Task: estimate the r²SCAN result for B2 MgRh.
Answer: real part of the dielectric constant at a wavelength of 633 nm -4.9 and optical dielectric constant (imaginary part, 633 nm) 10

Task: estimate the r²SCAN result for Zr4SiC2 (Cmcm).
Answer: real part of the dielectric constant at a wavelength of 633 nm 7.8 and optical dielectric constant (imaginary part, 633 nm) 14

Task: estimate the r²SCAN result for SrY2Ir2 (I4/mmm, #139).
Answer: real part of the dielectric constant at a wavelength of 633 nm 2.2 and optical dielectric constant (imaginary part, 633 nm) 17

Q: What does r²SCAN give for Ti2Pd3Ag (P4/mmm, #123)?
A: The real part of the dielectric constant at a wavelength of 633 nm is -0.12 and the optical dielectric constant (imaginary part, 633 nm) is 14.

Task: estimate the r²SCAN result for ZrCoPtZn (F-43m).
Answer: real part of the dielectric constant at a wavelength of 633 nm 8.1 and optical dielectric constant (imaginary part, 633 nm) 19

Q: What does r²SCAN give for Sc5Pt4In (P4/mmm, #123)?
A: The real part of the dielectric constant at a wavelength of 633 nm is -4.4 and the optical dielectric constant (imaginary part, 633 nm) is 9.2.

Q: What does r²SCAN give for Sr3Mg7Au4 (C2/m, #12)?
A: The real part of the dielectric constant at a wavelength of 633 nm is -14 and the optical dielectric constant (imaginary part, 633 nm) is 11.

Q: What does r²SCAN give for La3Ag3Ga8 (Immm, #71)?
A: The real part of the dielectric constant at a wavelength of 633 nm is 0.90 and the optical dielectric constant (imaginary part, 633 nm) is 28.

Q: What does r²SCAN give for LiMgAuSn (F-43m, #216)?
A: The real part of the dielectric constant at a wavelength of 633 nm is 13 and the optical dielectric constant (imaginary part, 633 nm) is 24.

Task: estimate the r²SCAN result for Ca4TlPbN2 (Amm2, #38).
Answer: real part of the dielectric constant at a wavelength of 633 nm 4.6 and optical dielectric constant (imaginary part, 633 nm) 10

Q: What does r²SCAN give for CaLaPd5P2 (P4/mmm, #123)?
A: The real part of the dielectric constant at a wavelength of 633 nm is -4.0 and the optical dielectric constant (imaginary part, 633 nm) is 19.

Task: estimate the r²SCAN result for YNbPt6 (P4/mmm, #123).
Answer: real part of the dielectric constant at a wavelength of 633 nm 24 and optical dielectric constant (imaginary part, 633 nm) 33

Q: What does r²SCAN give for NiPtSi2 (P4mm, #99)?
A: The real part of the dielectric constant at a wavelength of 633 nm is 12 and the optical dielectric constant (imaginary part, 633 nm) is 20.

Q: What does r²SCAN give for La3Sc7Pt4 (C2/m, #12)?
A: The real part of the dielectric constant at a wavelength of 633 nm is -4.3 and the optical dielectric constant (imaginary part, 633 nm) is 18.

Q: What does r²SCAN+rVV10 give for Y2GaSb (Cmcm, #63)?
A: The real part of the dielectric constant at a wavelength of 633 nm is 8.1 and the optical dielectric constant (imaginary part, 633 nm) is 14.

Task: estimate the r²SCAN result for La2Mg15Al2 (R-3m, #166).
Answer: real part of the dielectric constant at a wavelength of 633 nm -22 and optical dielectric constant (imaginary part, 633 nm) 24

Q: What does r²SCAN give for Na3Pd3In2 (P-62m)?
A: The real part of the dielectric constant at a wavelength of 633 nm is -2.0 and the optical dielectric constant (imaginary part, 633 nm) is 11.

Task: estimate the r²SCAN result for Ca3ZnGa3 (C2/m, #12).
Answer: real part of the dielectric constant at a wavelength of 633 nm -5.3 and optical dielectric constant (imaginary part, 633 nm) 18

Q: What does r²SCAN give for Mg14AgSn (P4/mmm, #123)?
A: The real part of the dielectric constant at a wavelength of 633 nm is -29 and the optical dielectric constant (imaginary part, 633 nm) is 13.

Task: estimate the r²SCAN result for LaPdPt2 (P4/mmm, #123).
Answer: real part of the dielectric constant at a wavelength of 633 nm 15 and optical dielectric constant (imaginary part, 633 nm) 22

Q: What does r²SCAN give for V2WMn3 (P4/mmm, #123)?
A: The real part of the dielectric constant at a wavelength of 633 nm is 5.0 and the optical dielectric constant (imaginary part, 633 nm) is 18.

Task: estimate the r²SCAN result for TaH (Cccm, #66).
Answer: real part of the dielectric constant at a wavelength of 633 nm -0.68 and optical dielectric constant (imaginary part, 633 nm) 19

Task: estimate the r²SCAN+rVV10 result for Ag2PSe5 (P1, #1).
Answer: real part of the dielectric constant at a wavelength of 633 nm 9.5 and optical dielectric constant (imaginary part, 633 nm) 4.0

Q: What does r²SCAN give for SrPdSn (C2/m, #12)?
A: The real part of the dielectric constant at a wavelength of 633 nm is -5.1 and the optical dielectric constant (imaginary part, 633 nm) is 12.

Q: What does r²SCAN give for ScZn2Al (P4/mmm, #123)?
A: The real part of the dielectric constant at a wavelength of 633 nm is -2.4 and the optical dielectric constant (imaginary part, 633 nm) is 15.

Task: estimate the r²SCAN result for DySe (Fm-3m, #225).
Answer: real part of the dielectric constant at a wavelength of 633 nm -6.1 and optical dielectric constant (imaginary part, 633 nm) 2.0

Task: estimate the r²SCAN result for La2Rh3Al9 (Cmcm, #63).
Answer: real part of the dielectric constant at a wavelength of 633 nm 13 and optical dielectric constant (imaginary part, 633 nm) 25

Task: estimate the r²SCAN result for Sr2CaZn4Ga3 (P-4m2, #115).
Answer: real part of the dielectric constant at a wavelength of 633 nm -2.5 and optical dielectric constant (imaginary part, 633 nm) 22

Q: What does r²SCAN give for Fe6Si (R-3m, #166)?
A: The real part of the dielectric constant at a wavelength of 633 nm is -3.1 and the optical dielectric constant (imaginary part, 633 nm) is 19.

Q: What does r²SCAN give for Sc2Ru2Ga (P4/mbm)?
A: The real part of the dielectric constant at a wavelength of 633 nm is 4.2 and the optical dielectric constant (imaginary part, 633 nm) is 27.

Q: What does r²SCAN give for Mg2Au4ZnAl (R-3m, #166)?
A: The real part of the dielectric constant at a wavelength of 633 nm is -20 and the optical dielectric constant (imaginary part, 633 nm) is 29.

Q: What does r²SCAN give for Zn2GaSiAs4 (I-42m, #121)?
A: The real part of the dielectric constant at a wavelength of 633 nm is 5.8 and the optical dielectric constant (imaginary part, 633 nm) is 1.7.